First-principles data

Task: estimate the r2SCAN result for MgGeTeO6 (space group P-31c, no. 163).
Answer: surface oxygen vacancy formation energy 2.27 eV